Simulation summary

1. ordered Sn$_{0.5}$Si$_{0.5}$C [I$\bar{4}$2d], (110) face, 6.7-Å-thick slab: rev-vdW-DF2 ionization potential 5.27 eV
2. 1T-platinum diselenide [P$\bar{3}$m1], neutral $\mathrm{Va_{Se}}$ center, 27-atom simulation cell, +1.6% equibiaxial strain parallel to (0001): PBE+D3(BJ) average outward breathing displacement of the defect's nearest neighbours 0.036 Å, maximum host-atom displacement 0.125 Å
3. Li$_{2}$AlGaC$_{2}$ [P$\bar{4}$m2]: PET-OMAD-S (machine-learned potential) volume per atom 9.9 Å^3/atom
4. Co$_{3}$NiSi$_{4}$ [R3], $\mathrm{Au_{Ni}}$ center, on 1 of 4 sublattice sites: WC (remark: doubtful: it includes the strain energy of another functional's geometry) substitution energy E$_{sub}$ 3.00 eV
5. MgHg$_{2}$Te$_{3}$ [I$\bar{4}$m2]: r2SCAN volume per atom 34.9 Å^3/atom
6. Al$_{3}$InSb$_{3}$N [R3m]: r2SCAN volume per atom 24.5 Å^3/atom
7. C$_{5}$Si [P3m1], neutral $\mathrm{Va_{C}}$ center (site 1 of 5), +0.75% biaxial strain in the (0001) plane (cubic {111}), 54-atom supercell, Si-rich conditions: PET-OMat-S (machine-learned potential) defect formation enthalpy ΔH$_{f}$ 0.26 eV
8. ordered In$_{0.375}$Ga$_{0.625}$As [Amm2], neutral $\mathrm{Va_{Ga}}$ center (site 1 of 3), 32-atom host supercell, chemical potentials taken from the elemental phases: LDA defect formation enthalpy ΔH$_{f}$ 3.04 eV
9. gallium nitride (GaN) [R$\bar{3}$m], (11$\bar{2}$0) face, 4.7-Å-thick slab: PBE+D3(BJ) work function Φ 4.12 eV [observed: GaN (P63mc): work function = 4.1 eV]
10. manganese selenide (MnSe) [R$\bar{3}$m], $\mathrm{Sb_{Mn}}$ center, on 1 of 14 sublattice sites: PBEsol cell parameter a 3.767 Å, c-axis lattice parameter 9.254 Å, average bond length at the dopant site (6 nearest neighbors) 2.805 Å, lattice volume change on a per-atom basis 2.101 %
11. Bi2ScSbSe2Te4 [Pm], sheet, 2 layers: LDA (remark: doubtful) ionization potential 5.20 eV
12. 1T-platinum disulfide [P$\bar{3}$m1], ultrathin sheet, layer number N = 1: PBE E$_{vac}$ − E$_{CBM}$ 4.46 eV